First-principles data

We ran r²SCAN on the (100) ordered Cd<sub>0.2</sub>Zn<sub>0.8</sub>Se<sub>0.8</sub>Te<sub>0.2</sub> surface (space group No. 119) (film 6.2 angstroms in thickness) and found that its ionization potential (IP) is 5.5 eV.